orthorhombic Au₂Bi₂O₂SeS (#74) by BLYP (remark: doubtful: it includes the strain energy of another functional's geometry) → mixing energy relative to AuBiOS and AuBiOSe in the Cmme structure 5.197 meV atom⁻¹